DFT results

With r2SCAN molecular dynamics, we obtain for the recoil ejection of GeH from the surface of hydrogen-terminated germanium (100) in the 2×1 reconstruction (one H at each end of every dimer) (0 K, 1.28 nm² cell, one trajectory: GeH kicked as a whole with 7.703 eV, 25° from the outward normal at random open azimuth, Ge 1.45 Å below the topmost atom, 3 Ge-Ge bonds to the surface) a GeH displacement along the outward normal at t = 13.2 fs of 0.52 angstrom, a GeH displacement along the outward normal at t = 28.33 fs of 1.04 angstrom, a GeH displacement along the outward normal at t = 45.68 fs of 1.51 angstrom, a GeH displacement along the outward normal at t = 69.37 fs of 2.02 angstrom, a GeH displacement along the outward normal at t = 99.1 fs of 2.51 angstrom and a GeH displacement along the outward normal at t = 134.16 fs of 3.01 angstrom.

Calculations on the recoil ejection of GeH from the surface of H-terminated Si0.5Ge0.5(100)-(2×1) (one H per dimer atom) (kick 50° from the outward normal at a random open azimuth to the group GeH as a whole, which has 2 Ge-Ge and 1 Ge-Si bonds to the surface and whose Ge lies 1.45 Å below the highest atom, 1.22 nm² cell at 0 K, one trajectory after a recoil of 9.039 eV) with r2SCAN molecular dynamics yield a GeH displacement along the outward normal at t = 18.22 fs of 0.55 angstrom, a GeH displacement along the outward normal at t = 35.04 fs of 1.01 angstrom, a GeH displacement along the outward normal at t = 57.9 fs of 1.52 angstrom, a GeH displacement along the outward normal at t = 86.99 fs of 2.02 angstrom, a GeH displacement along the outward normal at t = 119.75 fs of 2.51 angstrom and a GeH displacement along the outward normal at t = 160.01 fs of 3.01 angstrom.